First-principles data

- O monovacancy near the interface of ZnO(11-20) capped with amorphous Al2O3, 5.5 Å from interface 1 on the ZnO side, site with 4 Zn neighbors: HISS (remark: one site in one model; shallow levels aren't counted) stable charge state q at E_F = E_V (ZnO) 2 e, stable charge q at the ZnO conduction-band edge Fermi level position 0.00 e